Simulation summary

1. RuWMo2 (Fm-3m): SevenNet-0 (machine-learned potential) lowest optical phonon at the zone centre (negative if imaginary) 75.20 cm⁻¹
2. AlB2-type TaB2 (P6/mmm): DFT (PBEsol) lowest optical phonon at the zone centre (negative if imaginary) 412.4 cm⁻¹